Computed values

Q: What does RPBE//rev-vdW-DF2 give for the reaction RhCl(PF3)2* + H* → Rh(PF3)2* + HCl* on Rh(111) (remark: this method puts whole depositions too far uphill)?
A: The ΔE of reaction with adsorbates at infinite separation is 1.02 eV.

Q: What does r2SCAN+rVV10//rev-vdW-DF2 give for the reaction AlHI* → AlH* + I* on Al-terminated γ-TiAl(110) (remark: this method puts whole depositions too far uphill; the slab's lower magnetic state isn't used)?
A: The ΔE of reaction with adsorbates at infinite separation is 0.13 eV.

Q: What does RPBE//rev-vdW-DF2 give for the reaction TiI3* → TiI2* + I* on Si/Ti-terminated C54-TiSi2(131) (axes a < b < c) (remark: this method puts whole depositions too far uphill)?
A: The ΔE of reaction with adsorbates at infinite separation is -0.48 eV.

Q: What does r2SCAN+rVV10 give for the etch step (*N)2(*NH)Si(SH) + HF(g) → (*N)2SiF(SH) + *NH2 (HF breaking the Si-N back bond (to *NH)) on β-Si3N4(0001) with 6.0 NH2 and 6.0 NH per nm² (1.50 nm² cell) (remark: not checked against measurements; other bonds change too)?
A: The net energy change from non-interacting reactants to product at the preferred site among those tested is 1.20 eV.

Q: What does RPBE//rev-vdW-DF2 give for the reaction HCHO* → CH2* + O* on Co/Si-terminated CoSi(100) (remark: not checked against measurements)?
A: The ΔE of reaction with adsorbates at infinite separation is -0.39 eV.

Q: What does rev-vdW-DF2 give for the elementary step SiF(CH3)2* + * → Si(CH3)2* + F* on Ru(0001) (remark: not checked against measurements)?
A: The ΔE of reaction with adsorbates at infinite separation is 0.58 eV.

Q: What does ωB97M-V//r2SCAN+rVV10 give for the reaction O-H* + Ru(acac)2(CO)2 → O-Ru(acac)(CO)2* + Hacac (Ru(acac)2(CO)2 = bis(acetylacetonato)dicarbonylruthenium) on methylated amorphous SiO2 (a model of SiOCH), with 2.8 Si-CH3 and 1.4 OH per nm² (1.45 nm² cell) (remark: not checked against measurements; one patch of a glass that a learned potential made; the slab may have a lower form)?
A: The ΔE_rxn (separated reactants → adsorbed products) is -0.79 eV, the E(separated products) − E(separated reactants) is 1.16 eV, the overall reaction energy, separated reactants to separated products (annealed surface) is 0.82 eV and the product desorption energy is 1.94 eV.

Task: estimate the optB88-vdW//rev-vdW-DF2 result for the reaction MoH2(EtCp)* → MoH2* + (EtCp)* on Mo(110) (remark: this method puts whole depositions too far uphill).
Answer: ΔE of reaction with adsorbates at infinite separation 0.15 eV

Task: estimate the ωB97M-V//r2SCAN+rVV10 result for the reaction N-H* + HfCp(NMe2)3 → N-Hf(NMe2)3* + CpH (HfCp(NMe2)3 = (cyclopentadienyl)tris(dimethylamido)hafnium) on AlN(0001), with NH2 on three in four of the top Al atoms and NH3 on the rest (1.00 nm² cell) (remark: not checked against measurements; the polar slab has an unscreened field).
Answer: overall reaction energy, separated reactants to separated products (annealed surface) 0.32 eV

Task: estimate the r2SCAN+rVV10//rev-vdW-DF2 result for the surface reaction CH3N(CH)CH2_ads → CH3NCH2_ads + CH_ads at the Al/Rh-terminated (110) surface of RhAl (remark: not checked against measurements).
Answer: ΔE of reaction with adsorbates at infinite separation 0.39 eV

Task: estimate the rev-vdW-DF2 result for cleavage of hydrogen from surface-bound CH3OH, with CH3O and H both staying adsorbed, on tetragonal MoSi2(112) terminated by silicon (remark: not checked against measurements).
Answer: ΔE of reaction with adsorbates at infinite separation -1.33 eV

Q: What does RPBE//rev-vdW-DF2 give for cleavage of CH2CN* into CH2* and CN* on IrSi(011) terminated by Si (axis convention b < a < c) (remark: not checked against measurements)?
A: The ΔE of reaction with adsorbates at infinite separation is 0.71 eV.